Calculated properties

[phonons alone in PBEsol, at 300 K] magnesium niobium nickel antimonide MgNbNi₂Sb₂ (P4̄m2, tetragonal): electron mean free path at 300 K = 4.3 nm